DFT results

formula, case, theory, result
4H-silicon carbide, "pair made of a nitrogen-for-carbon substitution and interstitial hydrogen (N_{C}–H_{i}), polytype 4H, total charge Q = 0, local symmetry Cs", r2SCAN, "interatomic distance d_H–Si from the defect H, averaged over 2 adjacent Si atoms 1.665 Å; interatomic distance d_N–Si from the defect N, averaged over 2 adjacent Si atoms 1.846 Å; total spin magnetic moment 0 Bohr magnetons"
beta-silicon nitride, "interstitial hydrogen (H_{i}), Cs-symmetric defect, net charge -1", r2SCAN, "interatomic distance d_H–Si from the defect H, averaged over 2 adjacent Si atoms 1.588 Å; total spin magnetic moment 0 Bohr magnetons"